Calculated properties

| formula | space group | system | theory | defect formation enthalpy ΔHf [eV] |
|---|---|---|---|---|
| ordered Cd0.5Zn0.5S0.8Se0.2 | Cm, monoclinic | neutral S vacancy (site 4 of 8), 40-atom host supercell, chemical potentials taken from the elemental phases | GGA-PBEsol | 2.56 |